Rh4InY3O12 (Pm) (gap: HSE06) was studied in r²SCAN with the gap of HSE06, with independent particles, where its thickness for an optical density of 3 at 193 nm equals 93 nm, its film's refractive index n at 193 nm equals 2.34 and its film's extinction coefficient k at 193 nm equals 1.12.
Within r²SCAN, with independent particles, OsRuReB6 (Ama2) (gap: HSE06) is found to have a thickness for an optical density of 3 at 193 nm of 44 nm, a film's refractive index n at 193 nm of 2.20 and a film's extinction coefficient k at 193 nm of 2.35.
Within PBEsol, with independent particles, SnInIr4Hf2 (P4/mmm) (gap: HSE06) is found to have a thickness for an optical density of 3 at 193 nm of 42 nm, a film's refractive index n at 193 nm of 1.83 and a film's extinction coefficient k at 193 nm of 2.52.
Within r²SCAN with the gap of HSE06, with independent particles, ZnAs2Cl2 (R-3m) (gap: HSE06) is found to have a thickness for an optical density of 3 at 193 nm of 83 nm, a film's refractive index n at 193 nm of 2.16 and a film's extinction coefficient k at 193 nm of 1.26.
TaRe2B (Cmcm) (gap: HSE06) was studied in r²SCAN, with independent particles, where its thickness for an optical density of 3 at 193 nm equals 38 nm, its film's refractive index n at 193 nm equals 1.91 and its film's extinction coefficient k at 193 nm equals 2.80.
NiO2 (C2/m) (gap: HSE06) was studied in r²SCAN with the gap of HSE06, with independent particles, where its thickness for an optical density of 3 at 193 nm equals 51 nm, its film's refractive index n at 193 nm equals 1.35 and its film's extinction coefficient k at 193 nm equals 2.15.
Within r²SCAN, with independent particles, IrRhHfLu (F-43m) (gap: HSE06) is found to have a thickness for an optical density of 3 at 193 nm of 48 nm, a film's refractive index n at 193 nm of 1.70 and a film's extinction coefficient k at 193 nm of 2.22.
Within r²SCAN, with independent particles, Al2Os3Mn (P-3m1) (gap: HSE06) is found to have a thickness for an optical density of 3 at 193 nm of 59 nm, a film's refractive index n at 193 nm of 1.60 and a film's extinction coefficient k at 193 nm of 1.83.
Within r²SCAN+rVV10, with independent particles, Zn5Hg2Se5 (Pm) (gap: HSE06) is found to have a thickness for an optical density of 3 at 193 nm of 50 nm, a film's refractive index n at 193 nm of 1.82 and a film's extinction coefficient k at 193 nm of 2.12.
ScIr3B (Pm-3m) (gap: HSE06) was studied in r²SCAN, with independent particles, where its thickness for an optical density of 3 at 193 nm equals 54 nm, its film's refractive index n at 193 nm equals 1.58 and its film's extinction coefficient k at 193 nm equals 2.00.
SnInNb6 (Pm-3) (gap: HSE06) was studied in PBEsol, with independent particles, where its thickness for an optical density of 3 at 193 nm equals 46 nm, its film's refractive index n at 193 nm equals 1.51 and its film's extinction coefficient k at 193 nm equals 2.33.
Within r²SCAN, with independent particles, ReCaB4 (Pbam) (gap: own) is found to have a thickness for an optical density of 3 at 193 nm of 56 nm, a film's refractive index n at 193 nm of 2.01 and a film's extinction coefficient k at 193 nm of 1.88.